DFT results

| crystal | symmetry | case | functional | result |
|---|---|---|---|---|
| SrCaTi2O6 | Cmcm | - | r2SCAN with independent particles and HSE06's gap | electronic permittivity by independent particles 4.99; Abbe number 18.4; spread of the onset of absorption between polarisations 0.06 eV; absorption coefficient at 589 nm 0.00 per μm |
| SrZr(BO3)2 | R-3 | - | r²SCAN | density 4.02 g/cm³; energy above competing phases -3 meV/atom; cohesive energy 6.86 eV/atom |
| Ba2NbO2F3 | I-4m2 | wavelength: 633, thickness: 10 | r2SCAN+rVV10 | least plasma energy over polarisations 0.16 eV; width of the clear window above the lowest plasmon 0.00 eV; reflectance at 633 nm 25 %; plasmonic quality −ε1/ε2 at 633 nm 0.00; lightness L* 54; redness a* 1 |
| CaCdSb2 | P4/nmm | - | r2SCAN+rVV10 | volume 27.1 Å³ per atom |
| KBaAg | Cmcm | wavelength: 530, thickness: 10 | GGA-PBE | yellowness b* 7; chroma C* 7; share of sunlight that a flat surface absorbs 41 %; share of daylight that a film 10 nm thick passes 62 %; width of the hyperbolic range of photon energy 0.00 eV |
| Tl3V5O14 | P31m | - | r²SCAN | net moment 0.00 μB per atom |
| CsScI4 | I41/a | - | r2SCAN+rVV10 | energy of formation -1.47 eV per atom |
| CuPSe | Cmc21 | - | r²SCAN | energy of formation -0.17 eV per atom |